Simulation summary

Calculations on the initial uptake of HfCl4 after the inhibitor butylphosphonic acid (100 Pa; a full layer wherever it stays) on bare Cu(111) versus methylated amorphous SiO2 (a model of SiOCH), with 2.8 Si-CH3 and 1.4 OH per nm² (precursor at 10 Pa) with transition-state theory on r2SCAN+rVV10 (no better than guessing on published processes) (remark: this method missed its lab check on sticking probabilities; first steps on ideal surfaces, not a film's selectivity; one patch of a glass that a learned potential made; the limits are for a further step that takes 1 s or no time; the slab may have a lower form; this approach missed its lab check on selectivity; uptake on Cu(111) is rough) yield a lower bound on the uptake rate on Cu(111) relative to that on SiOCH at 150 °C, as log10 of -15.8, a lower bound on the uptake rate on Cu(111) relative to that on SiOCH at 250 °C, as log10 of -16.0, a lower bound on the uptake rate on Cu(111) relative to that on SiOCH at 350 °C, as log10 of -16.1, an upper limit of the common logarithm of the uptake rate on Cu(111) divided by that on SiOCH, 150 °C of -8.9, an upper limit of the common logarithm of the uptake rate on Cu(111) divided by that on SiOCH, 250 °C of -7.9 and an upper limit of the common logarithm of the uptake rate on Cu(111) divided by that on SiOCH, 350 °C of -7.2.